r2SCAN on HSE06 geometries predicts that a Ge–Ge defect pair (Ge(La)–Ge(La)) in hexagonal lanthanum oxide (charge -1, spin 1/2, about C1 symmetry, nucleus: Ge with 3 O at 1.78 to 1.82 Å, part of the defect and with the most spin) (remark: this charge is never the stable one) has a ⁷³Ge NQCC (eQV_zz/h) of 15.0 MHz and a Voronoi atomic spin population ρ of 0.491 electrons.